Computed values

compound; space group; case; theory; remark; surface energy per unit area [J m-2]
beta-Sn₃N₄; P6₃/m, no. 176; (0001) facet, 3.4 Å thick film; GGA-PBEsol; -; 0.9
L12 Ni₃Fe; -; (111) facet, 8.2 Å thick film; GGA-PBEsol; doubtful: it includes the strain energy of another functional's geometry; 2.4
Al2AsN; Cm; (010) surface, 8.9 Å film; MACE-MPA-0 (machine-learned potential); -; 0.5
B1 AlN; -; (110) facet, 12.9 Å thick film; WC; doubtful: it includes the strain energy of another functional's geometry; 3.3
GeAlAsSe; P4/mmm, no. 123; (110) facet, 8.2 Å thick film; PET-OMAD-S (machine-learned potential); -; 0.4
CaF2-type CoSi₂; -; (110) facet, 9.4 Å thick film; GGA-PBEsol; -; 2.0
Ga₂CS; R3m, no. 160; (112̄0) facet, 5.3 Å thick film; GGA-PBE; -; 1.1
TaZrN; P4/nmm, no. 129; (100) facet, 4.6 Å thick film; PET-OMAD-S (machine-learned potential); -; 2.3
MoAs; P6₃/mmc, no. 194; (112̄0) facet, 5.0 Å thick film; MACE-MPA-0 (machine-learned potential); -; 1.3
NaCl-type InSe; -; (110) facet, 10.5 Å thick film; r²SCAN; doubtful: it includes the strain energy of another functional's geometry; 0.3
ordered Ge₀.₅Si₀.₅O₂; Cmmm, no. 65; (010) facet, 6.2 Å thick film; LDA; doubtful: it includes the strain energy of another functional's geometry; 1.2
In3GaTe2Se2; C2; (100) surface, 4.1 Å film; LDA; doubtful: it includes the strain energy of another functional's geometry; 0.3
BaHfTe₃; Pnma, no. 62; (100) facet, 8.0 Å thick film; GGA-PBEsol; -; 0.4
MgSiO3; C2/m; (100) surface, 18.8 Å film; PBE+D4; doubtful: it includes the strain energy of another functional's geometry; 0.4
Nb₄CoSi; P4/mcc, no. 124; (101) facet, 5.8 Å thick film; AM05; doubtful: it includes the strain energy of another functional's geometry; 2.8
ordered AlP₀.₅Sb₀.₅; R3m, no. 160; (112̄0) facet, 6.2 Å thick film; GGA-PBEsol; -; 0.7
In₄AlP₄Sb; Cm, no. 8; (010) facet, 6.3 Å thick film; MACE-MPA-0 (machine-learned potential); -; 0.5
alpha-CsCl; Pm-3m; (110) surface, 8.4 Å film; r²SCAN; -; 0.2
WN; P6₃mc, no. 186; (101̄0) facet, 7.5 Å thick film; GGA-PBEsol; -; 1.6
Li₃Cd; Fm3̄m, no. 225; (110) facet, 7.0 Å thick film; PBEsol+D3; doubtful: it includes the strain energy of another functional's geometry; 0.9
MoPtNi; Imm2; (100) surface, 4.0 Å film; GGA-PBEsol; -; 2.7
Ni₂InSb; Pmn2₁, no. 31; (100) facet, 7.7 Å thick film; AM05; doubtful: it includes the strain energy of another functional's geometry; 1.2
CoPdSi₂; P2₁, no. 4; (001) facet, 14.0 Å thick film; MACE-MPA-0 (machine-learned potential); -; 1.3
W2TiVO8; Cmmm; (010) surface, 3.4 Å film; GGA-PBE; doubtful; 1.1
Ta₄WC₅; Immm, no. 71; (010) facet, 8.8 Å thick film; PET-OMat-S (machine-learned potential); -; 1.0
TiSiC2; P3m1; (11-20) surface, 6.5 Å film; GGA-PBEsol; -; 2.1
Sr₂TiSnO₆; I4/m, no. 87; (100) facet, 8.5 Å thick film; GGA-PBE; -; 0.9
Sc3AlN4; R-3m; (11-20) surface, 4.7 Å film; GGA-PBE; -; 2.8
Zn2SSe; P63mc; (10-10) surface, 10.1 Å film; LDA; doubtful: it includes the strain energy of another functional's geometry; 0.6
PdNiGeSi; P21/m; (001) surface, 18.0 Å film; GGA-PBE; doubtful: it includes the strain energy of another functional's geometry; 1.2
CoNi₂; C2/m, no. 12; (100) facet, 6.0 Å thick film; MEAM (force field); -; 1.7
VCoSi; Pnma, no. 62; (010) facet, 8.8 Å thick film; GGA-PBE; doubtful: it includes the strain energy of another functional's geometry; 3.0